Simulation summary

CuCoPd2As2 (P-4m2) by TM → density of states within about 0.2 eV of the Fermi energy 0.646 states/eV per atom, near-EF spin polarization 23.27 %, maximum local spin moment 0.659 μ_B